DFT results

SiH2* → SiH* + H* reaction on TaSi2(10-12) by non-spin-polarized r2SCAN+rVV10//rev-vdW-DF2 in VASP (remark: the same calculation in rev-vdW-DF2 missed its lab check; these minima needn't be the lowest) => activation barrier of the forward step, referenced to the local minimum just before the saddle point 0.029 eV, intrinsic reverse barrier from the local minimum adjoining the transition state on the product side 0.136 eV
octafluorocyclobutane adsorbed on bare Ir(111), associative (non-dissociative) adsorption at 0.98 nm⁻² by r2SCAN+rVV10 => minimum non-bonding separation of adsorbate F from surface Ir 3.14 angstrom, largest C-F bond length change upon adsorption 0.010 angstrom
hexagonal GaN, Ta on the Ga site (Ta(Ga)), charge +2, defect conc. 1E20 cm-3, w/o free-carrier scattering by r2SCAN + T-matrix and Boltzmann transport (remark: this method missed its lab check on dopants that give free carriers) => average mass-only phonon-defect scattering rate at 1 THz 0.13 ns⁻¹, average mass-only phonon-defect scattering rate at 1.5 THz 0.82 ns⁻¹, average mass-only phonon-defect scattering rate at 2 THz 3.6 ns⁻¹, average mass-only phonon-defect scattering rate at 3 THz 67 ns⁻¹, average mass-only phonon-defect scattering rate at 4 THz 82 ns⁻¹, average mass-only phonon-defect scattering rate at 6 THz 32 ns⁻¹
bare W(110) slab, Cl atom (bonded to 3 W of the surface) of adsorbed atomic Cl, surface concentration Γ = 0.88 nm⁻² by RPBE ΔSCF on r2SCAN+rVV10 geometries (remark: its lab check passed, but had no case like this) => Cl 2p3/2 core-level binding energy relative to EF (calibrated against one experimental peak) 199.64 eV
interstitial H in amorphous In-Ga-Zn oxide (In:Ga:Zn = 3:2:1) by HISS (remark: a learned potential made the glass; not checked against measurements) => SD over sites of the lowest one-hop proton transfer barrier to another O, charge state +1 0.33 eV
reaction Co(tmeda)Cl2(g) + 3 SiH3CH3(g) → CoSi2(s) + tmeda(g) + SiCl2(g) + 3/2 C2H4(g) + 6 H2(g), tmeda: tetramethylethylenediamine by optB88-vdW//rev-vdW-DF2 (remark: this method missed its lab check, putting depositions too far uphill) => reaction energy without zero-point or thermal corrections 1.91 eV, Gibbs free energy of reaction at 200 °C and 1 bar partial pressure of each gas -1.68 eV, Gibbs free energy of reaction at 300 °C and 1 bar partial pressure of each gas -2.31 eV, Gibbs free energy of reaction at 400 °C and 1 bar partial pressure of each gas -2.94 eV
wurtzite AlN co-doped with Mg (4.17% of cation sites) and Zr (4.17% of cation sites), unstressed single-domain crystal, disorder represented by a single Al44Mg2Zr2N48 quasirandom cell by PBEsol (remark: not checked against measurements) => e33 1.80 C/m², e31 -0.67 C/m², e15 -0.34 C/m², e31,eff of a substrate-clamped thin film -1.32 C/m²
first intermediate in the aqueous cleavage of the Ge-N bond of Ge(OH)3-NHGe(OH)3 (a cluster model of the oxidised surface of a nitride of Ge) by H2O2 (keeping its O-O bond), 3 further explicit waters, etchant at 1 mol/L, associative path; at this point: adduct by ωB97M-V/SMD//B3LYP-D4 => Wiberg bond order (WBO) of the germanium–nitrogen bond to the leaving group 0.77, central Ge atomic charge (IAO) 1.67 e, IAO atomic charge on the departing N atom -1.08 e
gaseous CuCp(thf), name: (cyclopentadienyl)(tetrahydrofuran)copper by ωB97M-V//ωB97X-D3(BJ) (remark: not checked against measurements; the ion is at best metastable; a dipole-bound anion wouldn't show in this basis) => adiabatic electron affinity for forming the anion as weakly bound fragments -0.07 eV
InGaZnO4 with an amorphous structure, O atom (bonded to 2 In, 1 Ga and 1 Zn; 3.40 Å from the defect) at an O vacancy holding one H (charge -1; as H on metal; the missing O was bonded to 2 Ga and 1 Zn; nearest metals Ga at 1.9 Å, Zn at 2.5 Å, Ga at 2.9 Å, Ga at 3.1 Å and In at 3.6 Å) by LAK on r2SCAN geometries (remark: such values missed their lab check; a learned potential made the glass; metals trap two of the electrons, and in HSE06 such forms are almost never as stable as charge +1; includes a lasting rearrangement of the glass; the sign means little, as η is near 1) => electric quadrupole coupling constant C_Q of the O-17 nucleus -2.88 MHz
Sc-O bond breaking by HCl(aq) in Sc2O3 modeled as a Sc(OH)2(H2O)-OSc(OH)2(H2O) cluster, 3 extra explicit H2O, [preassociated etchant] = 1 M, via initial coordination of the entering group to the metal by ωB97M-V/SMD//B3LYP-D4 (remark: this method missed its lab check; includes the metal's uptake of water; the metal may hold too few waters; forms with a further bridge, which can be much lower, were left out) => Gibbs free energy of the reactant complex relative to the separated reactants at 25 °C -106.8 kJ/mol, activation free energy from the separated reactants to the first transition state (Sc–Cl bond formation) at 25 °C -94.0 kJ/mol, G(intermediate) − G(separated reactants) at 25 °C (bond intact, new non-aqua ligand on the metal) -123.1 kJ/mol, Gibbs energy at 25 °C of the second transition state, where the scandium–oxygen bond breaks, referenced to infinitely separated reactants -52.3 kJ/mol, ΔG of the product complex vs. separated reactants (25 °C) -88.0 kJ/mol
Ni vacancy on the Si-terminated (101) surface of MnP-type NiSi, as-cleaved surface cell kept, top atoms shifted to the lowest minimum found by RPBE + transition-state theory with r2SCAN vibrations (remark: the same calculation in r2SCAN missed its lab check on pure metals' adatoms; a lower path may exist; may depend on the cell's size; this form of the face wouldn't be stable in equilibrium) => log10[Dd (cm²/s)] along [010] at T = 300 °C -15.2
a shorted capacitor of polar (Pca21) Hf0.5Zr0.5O2 (001) between Mo(110) electrodes, 8 cation planes thick, ordered alloy, bcc Mo strained to fit the film, abrupt single-domain model, polarization counted from cubic fluorite, polarized from bottom to top, with one O vacancy between cation planes 4 and 5 from the bottom, on a site that is threefold in the bulk, one per 79 Å², neutral cell by r2SCAN+rVV10 (remark: not checked against measurements) => vacancy formation energy E_f (O2 reference at 0 K, no correction) 6.80 eV, Bader electron transfer ΔN (defect → bottom-electrode atoms) 0.02, defect-induced Bader electron gain of the top electrode's own atoms 0.03
the reaction SiClF* → SiF* + Cl* on Ru/Si-terminated CsCl-type RuSi(110) by harmonic transition-state theory on RPBE//rev-vdW-DF2 => log10 of the forward rate coefficient in s⁻¹ at 200 °C 4.6, log10 of the forward rate coefficient in s⁻¹ at 300 °C 6.0, log10 of the forward rate coefficient in s⁻¹ at 400 °C 7.0, 300 °C reverse rate constant per site at unit coverages, log10(k/s⁻¹) 11.2
an antiparallel bilayer of SnS2 sliding from AbC AcB to AbC BaC stacking, under a vertical pressure of 2 GPa, sites lettered from the bottom, anions in capitals by LDA (remark: the same calculation in r2SCAN+rVV10 missed its lab check) => Frenkel–Kontorova soliton width for a shear wall 2.27 nm
the gas-phase reaction La(NMe2)3 + NH3 → La(NH2)(NMe2)2 + HNMe2 by PBE0-D3(BJ) (remark: not checked against measurements) => enthalpy change of the reaction at 298 K 4.6 kJ/mol, ΔS(298 K, 1 bar) for the reaction 27 J/(mol K)